GeSb2SeTe3 (#160), As on the Se site, at a (0001) biaxial strain of -1.5% (ordered structure's axes), site fraction 1/4 by LDA → computed energy gap between occupied and unoccupied states 0.000 eV
boron nitride, Si on the B site in a sheet, site fraction 1/16 by RPBE → computed energy gap between occupied and unoccupied states 1.829 eV